Simulation summary

r2SCAN meta-GGA gives Sb on the Se site in cubic ordered Mg₀.₁₂₅Zn₀.₈₇₅Se (F-43m, #216) (an ordered alloy, on the 16e site with 4 Zn neighbours at a mean 2.47 Å) a distance from the Sb atom to its nearest neighbour, Zn (charge +1) of 2.57 Å, a displacement of the Sb atom from the lattice site (charge +1) of 0.06 Å, a distance from the Sb atom to its nearest neighbour, Zn (charge 0) of 2.54 Å, a displacement of the Sb atom from the lattice site (charge 0) of 0.03 Å, a distance from the Sb atom to its nearest neighbour, Zn (charge -1) of 2.51 Å and a displacement of the Sb atom from the lattice site (charge -1) of 0.01 Å.